Calculated properties

* In3O3N [R-3m]: DD-RSH-CAM computed electronic band gap from the dielectric-dependent range-separated hybrid DD-RSH-CAM 1.96 eV